r²SCAN gives the (131) surface of TiGaSi (space group Cmcm) a workfunction of 4.19 eV.
r²SCAN gives the (110) surface plane of La₂Ni₂₁B₆ (space group Fm-3m, cubic) a workfunction of 4.09 eV.
DD-RSH-CAM predicts that Ca3Al3N5 (space group P-1) has a calculated band gap of 4.37 eV.
HSE gives CaNiF₆ (space group R-3, rhombohedral) a calculated Eg (direct) of 4.46 eV.
r2SCAN+rVV10 gives the (001) surface plane of Ag₂PbSe₃ (space group Cc, monoclinic) a γ_surf of 0.39 J/m2.
r²SCAN predicts that CoIr₅ (space group Cmmm, orthorhombic) has a ρ_calc of 20.51 g/cm^3, a ΔE vs. competing phases of 15 meV/atom, an atomisation energy per atom of 6.71 eV per atom and a density of states at the Fermi level of 0.80 per eV per atom.
r²SCAN gives the neutral gold vacancy (V_Au) in BaAu₂ (space group P6/mmm, hexagonal) a vacancy-induced change in total magnetic moment of 0.00 μB.
r²SCAN gives the (105) surface plane of ordered ZnGe₀.₁₂₅Si₀.₈₇₅Sb₂ (space group I-4, tetragonal) a γ_surf of 0.64 J/m2.
r2SCAN+rVV10 gives ZrBi (space group Fm-3m, cubic) a ΔHf of -0.30 eV per atom.
r2SCAN+U predicts that V₂B₂O₅ (space group P-1, triclinic) has a largest local moment of 2.25 μB, a magnetization of 0.00 T and a FM stabilisation energy against the most favourable competing order of -67.5 meV per magnetic atom.
r²SCAN gives interstitial O in MnFe7 (space group I4/mmm) an excess volume of the cell with one added O atom over the pristine cell of 9.0 Å3 and a total magnetic moment of the cell with one extra O atom relative to the pristine cell of 0.78 μB.
r²SCAN predicts that Nd₄Rh₇Bi₆ (space group Im-3m, cubic) has a ΔHf of -0.65 eV per atom.
r2SCAN+rVV10 predicts that the (041) surface of InTe3 (space group Cmcm) has a workfunction of 5.26 eV.
r2SCAN+rVV10 predicts that CsRbSe (space group P4/nmm, tetragonal) has an incompressibility of 16 GPa.
r²SCAN gives CaCuAs₂O₇ (space group P2₁/c, monoclinic) a largest local moment of 0.70 μB, a magnetization of 0.00 T and a FM stabilisation energy against the most favourable competing order of -1 meV per magnetic atom.
GGA-PBEsol gives Hf₆NiSb₂ (space group P-62m, hexagonal) a magnetic moment of 0.00 μ_B/atom.
r²SCAN gives Y₂Pt (space group Pnma, orthorhombic) a cell volume per atom of 25.2 A^3/atom.
HSE06+D3 predicts that Bi₂Sn₂Te₅ (space group P-3m1, trigonal) has a cell volume per atom of 31.4 A^3/atom.
r2SCAN+rVV10 predicts that Ag₈Hg₁₆In₇RhSe₃₂ (space group P1, triclinic) has a magnetic moment of 0.00 μ_B/atom.
r2SCAN+rVV10 predicts that Li2ZnGeO4 (space group Pc) has a hole polaron level depth (ε_pol − E_VBM) of 1.22 eV and a hole self-trapping energy of 0.45 eV.
G0W0@r2SCAN, with the vacuum from r2SCAN gives the (100) surface of GaSiO3 (space group C2/c) a G0W0 ionization potential of the most stable surface of 7.04 eV and a G0W0 electron affinity of the most stable surface of 1.56 eV.
r2SCAN+rVV10 predicts that Fe2Al2Se5 (space group P-3m1) has a ρ_calc of 4.71 g/cm^3, a ΔE vs. competing phases of 82 meV/atom and an atomisation energy per atom of 4.07 eV per atom.
r²SCAN gives the (107) surface of Cu3Au4 (space group I4/mmm) (slab: large) a DFT-r2SCAN adsorption energy of atomic hydrogen of -0.35 eV, a r2SCAN Ead(OOH) of 2.971 eV and a difference in adsorption energy (H minus OOH) at the r2SCAN level of -3.32 eV.
r²SCAN predicts that the (110) surface plane of ZrPd₄Au₄ (space group I4/mmm, tetragonal) has a molecular H₂S adsorption energy (DFT, r2SCAN) of -0.52 eV.